First-principles data

| Compound | Symmetry | Method | Formation energy [eV per atom] |
|---|---|---|---|
| YAg5Al7 | Imm2, #44 | r²SCAN | -0.2 |
| La2AgZn4Al3 | P-4m2, #115 | r²SCAN | -0.4 |